Calculated properties

Zr3Cu4Si2 [P-62m] | r2SCAN meta-GGA | formation energy per atom: -0.56 eV atom⁻¹
CaAg2O4 [I4_1/a] | r2SCAN+rVV10 | formation energy per atom: -1.16 eV atom⁻¹
Aurivillius-phase BaBi2Ta2O9 [I4/mmm] | r2SCAN+rVV10 | formation energy per atom: -2.62 eV atom⁻¹
RbPO2F2 [Pnma] | r2SCAN meta-GGA | formation energy per atom: -2.71 eV atom⁻¹
PbAs2O6 [P-31m] | r2SCAN meta-GGA | formation energy per atom: -1.39 eV atom⁻¹
La2ZnMnO6 [R-3] | r2SCAN meta-GGA | formation energy per atom: -2.90 eV atom⁻¹
Dy2Y2Ir3 [R-3m] | r2SCAN meta-GGA | formation energy per atom: -0.90 eV atom⁻¹
HfTe5 [Cmcm] | r2SCAN meta-GGA | formation energy per atom: -0.52 eV atom⁻¹